Calculated properties

Within HSE06 on r²SCAN+rVV10 geometries, wz-AlN:Zn,Si with 8.33% Zn and 8.33% Si as percentages of all cation sites (biaxially strained (-1%) (0001) film, single Al40Zn4Si4N48 SQS, coherent polarization reversal through the layered hexagonal phase) (remark: not checked against measurements) is found to have a polarisation switching barrier of 529.9 meV per formula unit.
a free-standing (101) film of 4 cation layers cut from anatase (I41/amd) TiO2 (2×1 cell, with 1 NH3 taken up on each face per 39 Å² cell) was studied in r²SCAN on r²SCAN+rVV10 geometries (remark: not checked against measurements), where its surface energy γ (mean of both faces, relative to the crystal and free NH3 at 0 K) equals 0.23 J/m² and its [E(slab + n NH3) − E(bare slab) − n E(NH3)]/n equals -1.053 eV.
SiH2I2 adsorbate on Si(111) with a complete Si–H termination layer (non-dissociative adsorption, θ = 0.87 nm⁻²) was studied in RPBE-D3//r²SCAN+rVV10 (remark: not checked against measurements), where its adsorption energy E_ads (negative = exothermic) equals -0.35 eV.
The reaction Ga(hfac)* + 2 F* → Ga vacancy + GaF2(hfac)(g) at a top Ga atom (originally bonded to 5 F) on GaF3(01-12) surface at its five-coordinated site (periodic surface cell, 2.01 nm² in area) was studied in rev-vdW-DF2//r²SCAN+rVV10 (remark: not checked against measurements), where its desorption energy (E_des) of the etch product equals 3.65 eV.